bare W(110), tetrakis(dimethylamido)hafnium adsorbed on a full inhibitor layer of methoxytrimethylsilane (bound by SiMe3(OMe) → SiC4H11O* + ½ H2; 2.7 per nm²), 1.48 nm² cell / r²SCAN+rVV10 / shortest distance from the molecule's Hf to an inhibitor's H: 3.02 Å / height of the precursor's Hf above the undisturbed layer's top heavy atom: 2.7 Å / net Bader charge of the adsorbed molecule: 0.00 e